Simulation summary

SevenNet-0+D3(BJ) (machine-learned potential) gives In2Ga2S3Se (space group Cm, #8) (ε_biax = +2% in the (100) plane) a softest optical mode frequency at q = 0 (negative if unstable) of 30.88 cm⁻¹. HSE06 predicts that Cd4HgSeTe4 (space group I-4, #82) (+1.2% uniaxial deformation along [110]) has an average volume per atom of 34.1 Å³ per atom. r²SCAN predicts that Hf2VMo2 (space group R-3m) has a softest optical mode frequency at q = 0 (negative if unstable) of 118.5 cm⁻¹. PBEsol gives Pb2Ge7Si (space group Cm, #8) an average volume per atom of 25.7 Å³ per atom. PET-MAD-S 1.6 (machine-learned potential) gives Pt4AuCu (space group P4/mmm) an average volume per atom of 15.1 Å³ per atom. PBEsol gives LiCaScF6 (space group P3) an average volume per atom of 10.5 Å³ per atom. PBEsol+SOC predicts that Rb2AuF5 (space group P4/mmm, #123) (lattice parameters set to Rb2CuF5 values) has a near-Fermi-level density of states (DOS, window half-width ≈ 0.2 eV) of 0.620 states/eV per atom. PET-OMat-S (machine-learned potential) predicts that Al2AsSb (space group C222, #21) (remark: without LO-TO splitting) has a highest Γ-point phonon frequency of 354 cm⁻¹. PBEsol gives Zr2TiCu (space group P4/mmm) a near-Fermi-level density of states (DOS, window half-width ≈ 0.2 eV) of 0.787 states/eV per atom, a mean Fermi velocity ⟨vF⟩ of 3.053 10⁵ m/s, a Voigt–Reuss–Hill shear modulus of 46.62 GPa, a Young's modulus (Voigt–Reuss–Hill average) of 123.4 GPa, an elastic modulus C11 of 181.8 GPa and an elastic modulus C12 of 63.69 GPa. PET-OMAD-S (machine-learned potential) predicts that Cd5ZnSSe5 (space group R3, #146) has a softest optical mode frequency at q = 0 (negative if unstable) of 35.57 cm⁻¹. HSE06 predicts that In7Al (space group P-6m2, #187) has a calculated E_gap of 0.00 eV. PBEsol+D3(BJ) gives Na2AgCl3 (space group Immm, #71) an aggregate shear-wave velocity VS of 2.027 km/s and an elastic Debye temperature θD of 248.5 K.